* Ag2BeGeS4 in I-4: DFT (r2SCAN) mean Bader charge (Ag) 0.45 e, mean Bader charge (Be) 1.68 e, mean Bader charge (Ge) 1.43 e, mean Bader charge (S) -1.00 e
* U2Ru2Sn in P4/mbm: DFT (r2SCAN) plasma frequency 2.73 eV, rms Fermi velocity 2.47 ×10⁵ m/s, resistivity times mean free path 20.0 ×10⁻¹⁶ Ω m², lowest plasma frequency 2.59 eV, highest plasma frequency 2.99 eV, resistivity times mean free path along best axis 14.3 ×10⁻¹⁶ Ω m²